We ran r2SCAN on In3BP4 in No. 160 and found that its ΔEf is -0.07 eV/atom.
We ran LDA on Ba2Cu in Amm2 (remark: doubtful: it includes the strain energy of another functional's geometry) and found that its ΔEf is 0.15 eV/atom.
When intermetallic Ag2CoAl3 in No. 123 is calculated with r2SCAN+rVV10, the ΔEf is -0.19 eV/atom.
When In2Al3AsSb4 in No. 160 is calculated with PBEsol, the ΔEf is -0.11 eV/atom.
When ZnPS3 in R-3 is calculated with MACE-MPA-0+D3(BJ) (machine-learned potential), the ΔEf is -0.52 eV/atom.
When Ga3Al2Bi3Sb2 in C2 is calculated with r2SCAN, the ΔEf is -0.10 eV/atom.
We ran PBEsol on intermetallic V5Ru in No. 65 and found that its ΔEf is -0.23 eV/atom.
We ran HSE06 on Mg3Zr4Al in P4/mmm and found that its ΔEf is -0.03 eV/atom.
We ran BEEF-vdW on intermetallic Sc3Co6CdIn2 in No. 12 and found that its ΔEf is -0.13 eV/atom.
We ran rVV10 on Mo3Se2Te4 in P3m1 and found that its ΔEf is -0.28 eV/atom.
We ran HSE06 on Ga5AlAs4Sb2 in No. 25 and found that its ΔEf is -0.39 eV/atom.
When hafnium zirconium boride (HfZrB4) in No. 47 is calculated with optB88-vdW (remark: doubtful: it includes the strain energy of another functional's geometry), the ΔEf is -1.02 eV/atom.
When intermetallic LaScPd2Ga2 in No. 164 is calculated with PBEsol, the ΔEf is -0.86 eV/atom.
We ran LDA on intermetallic Ti2PtNiAl2 in No. 187 (remark: doubtful: it includes the strain energy of another functional's geometry) and found that its ΔEf is -0.70 eV/atom.
When CaCoOS in Cmc21 is calculated with HSE06, the ΔEf is -2.00 eV/atom.
We ran PBEsol on MgCd2S2Se in No. 119 and found that its ΔEf is -0.86 eV/atom.
We ran rVV10 on ScClI2 in No. 12 and found that its ΔEf is -1.85 eV/atom.
We ran SOGGA on Pd2Ag3 in C2/m and found that its ΔEf is -0.05 eV/atom.
When TaRuIrCu in Pmmm is calculated with LDA (remark: doubtful: it includes the strain energy of another functional's geometry), the ΔEf is -0.27 eV/atom.
We ran rSCAN on Cd4Sn2SeTe5 in No. 156 (remark: doubtful: it includes the strain energy of another functional's geometry) and found that its ΔEf is -0.37 eV/atom.
When Fr3HBrCl in C2/m is calculated with PET-MAD-S 1.6+D3(BJ) (machine-learned potential), the ΔEf is -1.44 eV/atom.
When titanium telluride (Ti2Te) in No. 139 is calculated with PBEsol, the ΔEf is -0.49 eV/atom.
We ran HSE06 on titanium tantalum tungsten carbide (Ti2Ta3WC3) in No. 156 and found that its ΔEf is -0.68 eV/atom.
When lead cadmium telluride (Pb3CdTe4) in No. 123 is calculated with r2SCAN, the ΔEf is -0.46 eV/atom.